First-principles data

HSE06 run on zircon-type hafnium orthosilicate, Si–vacancy defect pair (Si_Hf–Vac_O), charge +1, spin 1/2, about Cs symmetry, nucleus: Si with 3 O at 1.62 to 1.63 Å, with the most spin (remark: this charge is never the stable one; the isotropic part lacks core polarization) finished: ²⁹Si isotropic hyperfine coupling constant = -718 MHz, A_dip(²⁹Si) (A∥ = A_iso + 2A_dip) = -49.3 MHz